Simulation summary

formula	symmetry	system	method	remark	result
tetragonal CGeSi2(110) surface	No. 122	film 8.8 angstroms in thickness	DFT (PBEsol)	-	workfunction 4.72 eV
tetragonal CuNiTi	No. 107	-	DFT (PBE)	-	density of states N(E) averaged over approximately E_F ± 0.4 eV 0.471 states/eV per atom
SnGe3Si2N8	Pm	-	PBE+D3(BJ)	-	enthalpy of formation -0.32 eV atom⁻¹
rhombohedral InNaO2	No. 166	neutral Cu in an interstitial position (Cu_i), 28 atoms per supercell, pure elements as reference	DFT (PBEsol)	-	formation enthalpy 3.78 eV
rhombohedral ordered Sc0.5In0.5N	No. 166	-	DFT (PBE)	-	hole eff. mass (directional harmonic avg.) 0.412 m0
rhombohedral ordered ZnS0.5Te0.5	No. 160	substitutional In impurity at the Zn site (In_Zn) (next to 3 S and 1 Te), 1-in-14 replacement	DFT (PBE)	-	largest single-site spin moment (m_max) 0.395 μ_B
ordered Hf3TaTe0.5S0.5Se7	-	neutral Hf vacancy (V_Hf) (site 3 of 4) in a sheet, 24-atom host supercell	DFT (PBEsol)	-	density of states N(E) averaged over approximately E_F ± 0.4 eV 0.279 states/eV per atom
triclinic AuGe7PtSn	No. 1	-	DFT (PBEsol)	-	enthalpy of formation -0.05 eV atom⁻¹
diamond (C)	-	(110) surface, 20.1 Å film with H-terminated surfaces	DFT (r2SCAN)	-	ionization energy 2.97 eV
AuCu3-type In3Sc(111) surface	No. 221	film 7.7 angstroms in thickness	revPBE	doubtful: it includes the strain energy of another functional's geometry	surface energy 0.47 J/m2
monoclinic ordered Ge0.25Si0.75(010) surface	No. 11	3.9 Å film with H-terminated surfaces	DFT (PBE)	-	nucleus-to-nucleus film thickness excluding hydrogen atoms 1.961 Å; closest contact distance among atoms other than hydrogen 2.349 Å
tetragonal AgInMg6	No. 123	substitutional Au impurity at the Mg site (Au_Mg) (next to 4 In and 8 Mg), 1-in-24 replacement	DFT (PBE)	-	density of states N(E) averaged over approximately E_F ± 0.4 eV 0.392 states/eV per atom
tetragonal AsBeLi	No. 129	neutral H in an interstitial position (H_i), 48-atom host supercell	DFT (LDA)	doubtful	net spin magnetization integrated over the cell 0.367 μ_B; largest single-site spin moment (m_max) 0.042 μ_B
tetragonal CFe4SnTi2	No. 123	-	PW91	-	density of states N(E) averaged over approximately E_F ± 0.4 eV 0.519 states/eV per atom
GeSb2SeTe3	-	neutral Ge vacancy (V_Ge) in a sheet, 28-atom host supercell	WC	doubtful	workfunction 5.16 eV
beta-CSi	-	substitutional Ga impurity at the Si site (Ga_Si), 1-in-16 replacement	DFT (r2SCAN)	doubtful	net spin magnetization integrated over the cell 0.003 μ_B; largest single-site spin moment (m_max) 0.000 μ_B